We ran Boltzmann equation in the hybrid HSE06, with V's mass set to 24.3 on Mg4O5V (C2/m, monoclinic) (temperature: 300, mass of: V, mass: 24.3) (remark: without scattering by spins) and found that its lattice thermal conductivity along b at 300 K by the Boltzmann equation in HSE06, with one element's mass changed is 37.33 W/(m K) and its lattice thermal conductivity along c at 300 K by the Boltzmann equation in HSE06, with one element's mass changed is 30.55 W/(m K).

We ran Boltzmann equation in the hybrid HSE06, with Li's mass set to 23 on GeLi2MnO4 (Pmn2_1, orthorhombic) (temperature: 300, mass of: Li, mass: 23.0) (remark: without scattering by spins) and found that its lattice thermal conductivity along b at 300 K by the Boltzmann equation in HSE06, with one element's mass changed is 6.60 W/(m K) and its lattice thermal conductivity along c at 300 K by the Boltzmann equation in HSE06, with one element's mass changed is 9.23 W/(m K).

When orthorhombic CrO4V (temperature: 300, grain: 50, mass of: O, mass: 78.0) is calculated with Boltzmann equation in the hybrid HSE06, with O's mass set to 78 (remark: without scattering by spins), the lattice thermal conductivity along b at 300 K by the Boltzmann equation in HSE06, with one element's mass changed is 15.10 W/(m K), the lattice thermal conductivity along c at 300 K by the Boltzmann equation in HSE06, with one element's mass changed is 14.97 W/(m K) and the mean lattice thermal conductivity in grains of 50 nm at 300 K by the Boltzmann equation in HSE06, with one element's mass changed is 7.00 W/(m K).

When OV (Pmmn, orthorhombic) (temperature: 300, mass of: O, mass: 50.9) is calculated with Boltzmann equation in the hybrid HSE06, with O's mass set to 50.9 (remark: without scattering by spins), the lattice thermal conductivity along b at 300 K by the Boltzmann equation in HSE06, with one element's mass changed is 59.35 W/(m K) and the lattice thermal conductivity along c at 300 K by the Boltzmann equation in HSE06, with one element's mass changed is 54.71 W/(m K).

We ran Boltzmann equation in the hybrid HSE06, with Hg's mass set to 112.4 on Cu2GeHgSe2Te2 (C2, monoclinic) (temperature: 300, mass of: Hg, mass: 112.4) (remark: k-mesh untested) and found that its lattice thermal conductivity along b at 300 K by the Boltzmann equation in HSE06, with one element's mass changed is 2.59 W/(m K) and its lattice thermal conductivity along c at 300 K by the Boltzmann equation in HSE06, with one element's mass changed is 2.53 W/(m K).

We ran Boltzmann equation in the hybrid HSE06, with Sn's mass set to 47.9 on Ca2MnO6Sn (P2_1/c, monoclinic) (temperature: 300, mass of: Sn, mass: 47.9) (remark: without scattering by spins) and found that its lattice thermal conductivity along b at 300 K by the Boltzmann equation in HSE06, with one element's mass changed is 6.83 W/(m K) and its lattice thermal conductivity along c at 300 K by the Boltzmann equation in HSE06, with one element's mass changed is 7.39 W/(m K).

We ran Boltzmann equation in the hybrid HSE06, with Sn's mass set to 50.9 on O8SnV3 (P1, triclinic) (temperature: 300, mass of: Sn, mass: 50.9) (remark: without scattering by spins) and found that its lattice thermal conductivity along b at 300 K by the Boltzmann equation in HSE06, with one element's mass changed is 12.20 W/(m K) and its lattice thermal conductivity along c at 300 K by the Boltzmann equation in HSE06, with one element's mass changed is 8.91 W/(m K).

When CuHf4N2 (Cmcm, orthorhombic) (temperature: 300, grain: 20, mass of: N, mass: 56.0) is calculated with Boltzmann equation in the hybrid HSE06, with N's mass set to 56 (remark: without scattering by electrons; metallic, and in good metals electrons carry most of the heat; the lattice part leaves out scattering by electrons, so may be too high), the lattice thermal conductivity along b at 300 K by the Boltzmann equation in HSE06, with one element's mass changed is 9.77 W/(m K), the lattice thermal conductivity along c at 300 K by the Boltzmann equation in HSE06, with one element's mass changed is 10.69 W/(m K) and the mean lattice thermal conductivity in grains of 20 nm at 300 K by the Boltzmann equation in HSE06, with one element's mass changed is 3.51 W/(m K).

When MgNi4O8 (R-3m, rhombohedral) (temperature: 300, mass of: Mg, mass: 137.0) is calculated with Boltzmann equation in the hybrid HSE06, with Mg's mass set to 137 (remark: without scattering by spins), the lattice thermal conductivity along b at 300 K by the Boltzmann equation in HSE06, with one element's mass changed is 24.64 W/(m K) and the lattice thermal conductivity along c at 300 K by the Boltzmann equation in HSE06, with one element's mass changed is 7.33 W/(m K).

When O9Ti2V4 (P-3c1, trigonal) (temperature: 300, mass of: Ti, mass: 178.5) is calculated with Boltzmann equation in the hybrid HSE06, with Ti's mass set to 178.5 (remark: without scattering by spins), the lattice thermal conductivity along b at 300 K by the Boltzmann equation in HSE06, with one element's mass changed is 10.04 W/(m K) and the lattice thermal conductivity along c at 300 K by the Boltzmann equation in HSE06, with one element's mass changed is 9.16 W/(m K).

We ran Boltzmann equation in the hybrid HSE06, with In's mass set to 300 on InMg2N (P6_3/mmc, hexagonal) (temperature: 300, mass of: In, mass: 300.0) (remark: without scattering by electrons; metallic, and in good metals electrons carry most of the heat; the lattice part leaves out scattering by electrons, so may be too high) and found that its lattice thermal conductivity along b at 300 K by the Boltzmann equation in HSE06, with one element's mass changed is 10.37 W/(m K) and its lattice thermal conductivity along c at 300 K by the Boltzmann equation in HSE06, with one element's mass changed is 1.86 W/(m K).

We ran Boltzmann equation in the hybrid HSE06, with Ge's mass set to 207.2 on GeLi4MnO6 (C2, monoclinic) (temperature: 300, mass of: Ge, mass: 207.2) (remark: without scattering by spins) and found that its lattice thermal conductivity along b at 300 K by the Boltzmann equation in HSE06, with one element's mass changed is 6.06 W/(m K) and its lattice thermal conductivity along c at 300 K by the Boltzmann equation in HSE06, with one element's mass changed is 3.89 W/(m K).